Computed values

AuS [P63/mmc, No. 194]
functional: HSE06+D3(BJ)
remark: doubtful: it includes the strain energy of another functional's geometry
energy difference ΔE with respect to the P21/c phase: 398.3 meV atom⁻¹